| formula | symmetry | case | method | remark | result |
|---|---|---|---|---|---|
| orthorhombic CsCuS | Cmcm | - | PET-OMat-S (machine-learned potential) | - | shear modulus (Hill average) 7.11 GPa; Young's modulus (Hill average) 18.49 GPa; Poisson's ratio (Hill average) 0.301; longitudinal speed of sound in a polycrystal 2.607 km/s; transverse speed of sound in a polycrystal 1.392 km/s; elastic Debye temperature 142.2 K |
| rhombohedral RbHS | R3m | point defect v_{Rb}^{0}, 36-atom simulation cell | optPBE-vdW | doubtful | net spin moment of the cell 0.315 μB; largest spin moment on one atom 0.030 μB |
| trigonal GeBrAt | P3m1 | point defect I_{At}, site fraction 1/9 | HSE06 | - | theoretical widest gap near the Fermi level 2.427 eV; theoretical gap between filled and empty levels 2.427 eV |
| tetragonal PtIn5 | I4/mcm | - | rev-vdW-DF2 | - | density of states within about 0.4 eV of the Fermi level 0.288 states/eV per atom |
| (100)-oriented tetragonal RbCaCl3 surface | P4/mbm | 7.4 Å thin film | r²SCAN | - | ionization energy 7.30 eV |
| Mg2Au9 | C2/m | - | r²SCAN | - | formation energy -0.31 eV per atom |
| Li2BaSiSSe3 | Cm | Sb substituting for Se (site 1 of 2), 1 in 12 | AM05 | doubtful: it includes the strain energy of another functional's geometry | substitution energy 2.92 eV |
| orthorhombic TaW2Mo | Pmmm | - | PBEsol | - | density of states within about 0.4 eV of the Fermi level 0.453 states/eV per atom |
| (010)-oriented monoclinic HfVO4 surface | P2/c | 15.3 Å thin film | r²SCAN+D3(BJ)-ATM | - | largest spin moment on one atom 0.859 μB |
| YRh2Zn4 | P42/mnm | (100) surface, 7.4 Å film | optB88-vdW | doubtful: it includes the strain energy of another functional's geometry | surface energy 1.52 J/m² |
| trigonal Ta4WC2N3 | P3m1 | point defect v_{Ta}^{0} (site 2 of 4), 40-atom simulation cell | r²SCAN | - | density of states within about 0.4 eV of the Fermi level 0.223 states/eV per atom |
| RbAu2AsS4 | I222 | (100) surface, 9.3 Å film | HSE06 | - | surface energy 0.24 J/m² |
| triclinic Li2HPS4 | P1 | - | PET-OMAD-S (machine-learned potential) | - | elastic Debye temperature 299.9 K |
| Ta2N | P-31m | Li substituting for Ta, 1 in 18 | r²SCAN | - | density of states within about 0.4 eV of the Fermi level 0.300 states/eV per atom |
| (100)-oriented orthorhombic Ti2VSi2Ge surface | Cmmm | 10.6 Å thin film | optPBE-vdW | doubtful: it includes the strain energy of another functional's geometry | surface energy 1.48 J/m² |
| (110)-oriented tetragonal BaCaAu2 surface | P4/mmm | 5.3 Å thin film | r²SCAN | - | work function 2.37 eV |